We ran DFT (r2SCAN) on diffusion of the interstitial N along the Σ9 (221)[1-10] symmetric tilt grain boundary in CsCl-type NiAl (remark: not checked against measurements) and found that its segregation energy of the defect from the NiAl lattice interior (negative = trapped at the boundary) is -1.35 eV.